First-principles data

1. fluorite calcium fluoride, vanadium substituting for Ca: r²SCAN with HSE06 band edges photoluminescence linewidth at 300 K for recombination of a valence-band hole with the defect in charge state 0 0.84 eV
2. Ca2Zr3O8 in C2/m, V on Zr's site, site 4h at 0 0.26 0.5: r²SCAN with HSE06 band edges photoluminescence linewidth at 300 K for recombination of a valence-band hole with the defect in charge state 0 0.69 eV
3. Zr₇Ba₂O₁₆ in R3̄, No. 148, Nb substituting for Zr (NbZr), site 3a at 0 0 0: r²SCAN with HSE06 band edges photoluminescence linewidth at 300 K for recombination of a valence-band hole with the defect in charge state 0 0.58 eV
4. double perovskite PtZnLa₂O₆, Zr substituting for La (ZrLa): r²SCAN with HSE06 band edges (remark: further charges may be stable) photoluminescence linewidth at 300 K for recombination of a valence-band hole with the defect in charge state -1 0.60 eV